bare RuAl(110), O atom (in CO; bonded to C) of reacted COS (split into CO (on Ru) and S (on Al and Ru)), coverage 1.00 per nm² / PBEsol ΔSCF on r2SCAN+rVV10 geometries (remark: its lab check passed, but had no case like this; other products may be lower) / Fermi-referenced O 1s XPS binding energy calibrated to a single measured peak: 531.79 eV
amorphous MoO3 with 4.1 OH/nm² (model of the native oxide on Mo), reaction O-H* + RuO4 → O* and (RuO4·H)*, supercell area 1.46 nm², p_gas = 10 Pa / transition-state theory on r2SCAN+rVV10 (remark: this method missed its lab check on sticking probabilities; a lower path may exist; one patch of a glass that a learned potential made; the product can fall back, so it assumes a further step that takes 1 s; with estimated vibrations) / log10 of the net rate per site in s⁻¹ at 150 °C, ignoring competing reactions: -18.0 / log10 of the net rate per site in s⁻¹ at 250 °C, ignoring competing reactions: -16.8 / log10 of the net rate per site in s⁻¹ at 350 °C, ignoring competing reactions: -16.0 / log10 of the net rate per site in s⁻¹ at 450 °C, ignoring competing reactions: -15.3
amorphous SiO2 surface bearing 4.1 OH groups per nm², reaction O-H* + Mo(C6H6)2 → O-Mo(C6H6)(C6H6·H)* at a full inhibitor layer of acetic acid (bound by AcOH + OH* → C2H3O2* + H2O; 3.4 per nm²), less one molecule per cell,, surface cell area 1.45 nm² / optB88-vdW//r2SCAN+rVV10 (remark: not checked against measurements; an unconfirmed saddle; one patch of a glass that a learned potential made; the slab has a lower form) / activation energy Ea referenced to the adsorbed state: 1.59 eV
reduced-density amorphous InGaZnO4 (ρ = 5.24 g cm⁻³), Zn atom (bonded to 4 O; 3.40 Å from the defect) at interstitial H (charge -1; as H on metal; nearest metals Zn at 1.6 Å, Zn at 1.7 Å, In at 3.3 Å, Zn at 3.4 Å and Zn at 3.4 Å) / r2SCAN (remark: not checked against measurements; a learned potential made the glass; usually not the lowest form at this charge; without the cell's charged background, about 0.2 eV higher per unit of positive charge; with the core hole its sign may differ) / initial-state chemical shift of the Zn 1s binding energy from its mean in the defect-free film: -0.55 eV / Zn 1s binding energy shift in the initial-state approximation, relative to the same atom without the defect: -0.31 eV
aqueous deprotonation step [Ir(OH)4(H2O)2]⁻ → [Ir(OH)5(H2O)]²⁻ + H⁺ / ωB97M-V/SMD//B3LYP-D4 with no outer waters and a literature proton hydration energy (remark: this method missed its lab check; the method's mean absolute error on like measurements is 4.1 log units) / ionisation constant pKa at 25 °C: 13.1 / standard-state reaction Gibbs free energy (25 °C): 74.7 kJ mol⁻¹
an isolated pair of neutral Pt and Hg atoms, lowest electronic state found, relative to the separate atoms / scalar-relativistic CCSD(T) (remark: not checked against measurements; lacks spin-orbit coupling, which matters here) / V(r = 2 Å): 2.807 eV / V(r = 2.2 Å): 0.120 eV / V(r = 2.4 Å): -0.657 eV
gaseous SeO2Cl, name: chlorodioxoselenium / PBE0-D3(BJ)//ωB97X-D3(BJ) (remark: not checked against measurements) / vertical IE: 11.27 eV / adiabatic ionization potential with rearrangement of the cation: 9.84 eV / VEA: 3.81 eV / VDE (anion): 4.69 eV
rhombohedral BaTiO3 in R3m, F on O's site / HSE06 (remark: this method missed its lab check on levels) / E_ZPL (hole capture, initial charge 0): 3.57 eV / lattice relaxation energy for hole capture by the 0 charge state: 1.18 eV / mean phonon energy of the q → q + 1 hole-capture transition with q = 0: 75 meV / HR factor S, lower limit (h⁺ capture, charge state 0): 15.7 / crossing-point barrier for nonradiative multiphonon hole capture by the center in charge state 0: 1.21 eV / Eem (radiative h⁺ capture, initial charge 0): 2.39 eV
amorphous In-Ga-Zn oxide (In:Ga:Zn = 1:1:2), In atom (bonded to 6 O at 2.10 to 2.30 Å), defect-free, quenched sample 1 / r2SCAN with semicore states (remark: such values missed their lab check, which had only other elements; a learned potential made the glass) / nuclear quadrupole interaction constant C_Q(¹¹⁵In): 193 MHz
polar orthorhombic (Pca21) HfO2 with Sn on 6.25% of the cation sites, (001) film at +2% biaxial strain, one quasi-random Hf30Sn2O64 cell, single domain, axis 1 the long one and 3 along the polarization as counted from fluorite / r2SCAN (remark: not checked against measurements) / elastic stiffness C44: 89 GPa / elastic stiffness C55: 53 GPa / elastic stiffness C66: 102 GPa
In-Ga-Zn oxide (amorphous, 1:4:1 metal atomic ratio), O atom (bonded to 1 In and 2 Ga; 2.44 Å from the defect) at interstitial H (charge +1; as a hydroxyl; nearest metals Ga at 2.5 Å, Zn at 2.5 Å, In at 3.0 Å, Ga at 3.4 Å and In at 3.4 Å) / HSE06 on r2SCAN geometries (remark: such values missed their lab check; a learned potential made the glass) / ¹⁷O C_Q: 5.32 MHz
gas-phase ion-pair formation e⁻ + SnCl2(NMe2) → SnCl2⁻ + NMe2⁺ + e⁻ / r2SCAN-D4//ωB97X-D3(BJ) (remark: not checked against measurements; a ground state's spin is unsure; the ion is taken intact, though it has a lower isomer) / thermochemical threshold at 0 K: 8.05 eV
amorphous Si3N4 surface with 4.3 NH2 nm⁻² and 4.3 NH nm⁻², reaction N-H* + Ru(EtCp)2 → N-Ru(EtCp)* + EtCpH (Ru(EtCp)2 = bis(ethylcyclopentadienyl)ruthenium) at a full inhibitor layer of methanesulfonic acid (bound by MeSO3H + NH2* → CH3SO3* + NH3; 3.4 per nm²), less one molecule per cell,, surface cell area 1.16 nm² / HSE06-D3(BJ)//r2SCAN+rVV10 (remark: not checked against measurements; its edge-sharing tetrahedra may be unusually reactive; one patch of a glass that a learned potential made; the slab has a lower form) / reaction energy to the adsorbed products, relative to the separated reactants: 1.23 eV
the transition state of the gas-phase protolysis ZrF4 + CH3OH → Zr(CH3O)F3 + HF, singlet path / ωB97X-D3(BJ) / H-F distance (forming bond): 1.06 angstrom / Mayer bond order (MBO) of the H–F bond being formed: 0.63
the gas-phase dissociative electron attachment e⁻ + Si(NMe2)(OMe)3 → Si(NMe2)(OMe)2 + OCH3⁻ / ωB97M-V//ωB97X-D3(BJ) (remark: not checked against measurements) / thermochemical threshold at 0 K: 3.83 eV
surface reaction CH2CHC(ads) + O(ads) → CHCHC(ads) + OH(ads) on Ir(211) / harmonic transition-state theory on rev-vdW-DF2 (remark: this method missed its lab check on barriers) / log10 of the forward rate constant in s⁻¹ at 200 °C, per site at unit coverages: -2.0 / log10 of the forward rate constant in s⁻¹ at 300 °C, per site at unit coverages: 0.7 / log10 of the forward rate constant in s⁻¹ at 400 °C, per site at unit coverages: 2.7 / common logarithm of the rate constant of the back reaction in s⁻¹ per site, at 300 °C and unit coverages: -2.2
an O vacancy in amorphous Ga-Zn oxide (Ga:Zn = 1:2), 156-atom sample no. 6 / HSE06 (relaxed in HSE06) (remark: a learned potential made the glass; not checked against measurements; the RPA puts such levels lower in energy; corrected for the glass's own relaxation) / EC − ε(+2/0) with each charge state at its lowest-energy site: 0.41 eV
hydrogen-free a-SiOC containing 9 at.% carbon (Si42C10O64 cell), reaction Si-O + HF → Si-F + H-O of one molecule with one Si-O bond, single typical site: bond length 1.63 Å, Si under attack with 4 O neighbors, departing O with 2 Si neighbors and a bond angle of 134° / PBE0-D3(BJ) on r2SCAN+rVV10 geometries (remark: the glass is a bond-switching model; the attacked bond doesn't fully break) / theoretical band gap Eg at Γ for the transition structure: 7.20 eV / theoretical cell bandgap at the Γ point after the reaction: 7.22 eV
overall reaction RhCl(PF3)2 (g) + 2Al(CH3)3 (g) → RhAl (s) + Al(CH3)2Cl (g) + 2PF3 (g) + 4CH3 (g) / RPBE//rev-vdW-DF2 (remark: this method missed its lab check, putting depositions too far uphill) / electronic contribution to the reaction energy: 3.49 eV / free energy change of the reaction at 200 °C, 1 bar of each gas: 0.47 eV / free energy change of the reaction at 300 °C, 1 bar of each gas: -0.07 eV / free energy change of the reaction at 400 °C, 1 bar of each gas: -0.60 eV
[Co(C2H8N2)(H2O)4]2+ in water, octahedral, quartet, ligand bound by 2 amine N; ligand, in any protonation state: ethylenediamine / ωB97M-V/SMD//B3LYP-D4 with no outer waters / E_HOMO: -9.586 eV / lowest unoccupied molecular orbital (LUMO) energy (state may be diffuse): 0.476 eV / solvation free energy (continuum model): -849.4 kJ mol⁻¹ / molecular dipole moment referenced to the center of mass: 5.99 D
Ruddlesden-Popper Sr4Ti3O10, (001) film at +1% biaxial strain, space group Fmm2 / PBEsol (remark: not checked against measurements; its symmetry isn't settled) / elastic strain energy relative to the stress-free state: 35.8 meV per formula unit / average biaxial stress (+ tensile, − compressive): 2.5 GPa
F on O's site in amorphous In-Ga-Zn oxide (In:Ga:Zn = 5:1:6), at an O site originally bonded to Zn at 2.02 Å, In at 2.14 Å, Zn at 2.24 Å, In at 2.36 Å / HISS (remark: a learned potential made the glass; not checked against measurements; one site in one model; the ion has left its site, so it's more like an interstitial near a neutral vacancy) / charge-state transition level (+1/-1) under the CBM: -0.57 eV
rutile TiO2 with 1 Ti replaced by Si in a supercell of 8 formula units, (110) layer biaxially strained by -2%, C2/m space group / PBEsol (remark: not checked against measurements; for one orientation of the dopants) / lowest Γ-point optical phonon frequency (24-atom cell, no LO-TO splitting): 80 cm⁻¹ / ω_max(Γ) (optical modes, 24-atom cell, no LO-TO splitting): 854 cm⁻¹
reaction cyclo[CH(SiH2)CHCHCHCH]* → (Cp)* + SiH2* on Sc/Si-terminated ScSi(010) (axes c < a < b) / rev-vdW-DF2 (remark: not checked against measurements; the program warned about an electronic state) / reaction energy with each species adsorbed separately: -0.85 eV
single ruthenium adatom on rhodium (111) subjected to 1.5% in-plane biaxial compression / RPBE (remark: the same calculation in r2SCAN+rVV10 missed its lab check on metal adatoms) / Eb of the adatom relative to the free atom (negative = bound): -3.924 eV
reaction BH3* + Cl* → BH2* + HCl* on Mo(110) precovered with 5.3 Cl per nm², supercell area of 1.12 nm² / harmonic transition-state theory on RPBE//rev-vdW-DF2 (remark: the layer rearranges into a higher form than its reference, and a lower one may exist) / log10 of the forward rate constant in s⁻¹ at 200 °C, per site at unit coverages: -4.6 / log10 of the forward rate constant in s⁻¹ at 300 °C, per site at unit coverages: -1.2 / log10 of the forward rate constant in s⁻¹ at 400 °C, per site at unit coverages: 1.1
SF4 on clean C54-TiSi2(001), coverage 0.64 per nm², reacted: split into S (on Si and Ti), 3 × F (on Ti) and F (on Si and Ti), 4 S-F bonds opened / r2SCAN+rVV10 (remark: the thin slab distorts; the surface is metastable, as it has a lower form) / Σq_Bader over the original adsorbate atoms: -4.21 e / work function shift upon adsorption: 0.95 eV
dissociative attachment process e + CH2FO → H⁻ + HCOF in the gas phase, parent molecule: fluoromethoxy radical / CCSD(T)//ωB97X-D3(BJ) (remark: not checked against measurements) / thermochemical threshold at 0 K: -0.36 eV
CHNCH2CH2N adsorbed on Al/Ni-terminated NiAl(110) / optB88-vdW//rev-vdW-DF2 (remark: the same calculation in rev-vdW-DF2 missed its lab check) / E_f [CH4(g)/NH3(g)/H2(g) reference]: 3.26 eV
hydroxylated monoclinic ZrO2(-111), with 4.5 bridging OH per nm², reaction O-[C5H13O2Si]* + Ru(EtCp)2 → O-Ru(EtCp)* + [C5H13O2Si]EtCp* (Ru(EtCp)2 = bis(ethylcyclopentadienyl)ruthenium) at a full inhibitor layer of trimethoxy(propyl)silane (bound by Si(nPr)(OMe)3 + H* → SiC5H13O2* + CH4O; 2.3 per nm²), less one molecule per cell,, 1.33 nm² cell, gas at 10 Pa / transition-state theory on r2SCAN+rVV10 (remark: not checked against measurements; with estimated vibrations) / log10 of the pre-exponential factor for the reaction from the adsorbed state in s⁻¹ at 250 °C: 12.5 / log10 of the first-order rate constant for reaction of the adsorbed species, in s⁻¹, at 250 °C: -24.3
scandium trialuminide (223), L12 structure, unreconstructed, vicinal to (111), second lowest-energy edge termination in PBEsol at midway chemical potentials, whose least coordinated atom is Al with 7 neighbours, with 0.33 fewer Sc atoms per period than the crystal and its terraces would have / LDA on rescaled PBEsol geometries (remark: not checked against measurements) / vacuum work function: 4.33 eV
aqueous cleavage of the Si-Sb bond of SiH2(OH)-SbH2 (a cluster model of antimony-doped silicon) by water, direct pathway with no adduct intermediate, in pure water, 3 extra water molecules treated explicitly / ωB97M-V/C-PCM//B3LYP-D4 (remark: this method missed its lab check) / Gibbs free energy of association of the separated reactants into the reactant complex at 25 °C: 19.8 kJ mol⁻¹ / ΔG(separated reactants → TS1) at 25 °C for Si–Sb cleavage with Si–O formation and H transfer: 59.2 kJ mol⁻¹ / Gibbs energy with respect to the infinitely separated reactants of the intermediate with the bond cleaved and a new group attached to the centre at 25 °C: 39.7 kJ mol⁻¹ / Gibbs energy ΔG of transition state 2 (transfer of hydrogen) relative to the infinitely separated reactants at 25 °C: 36.8 kJ mol⁻¹ / G_rel of the product complex (25 °C, reference: infinitely separated reactants): -55.6 kJ mol⁻¹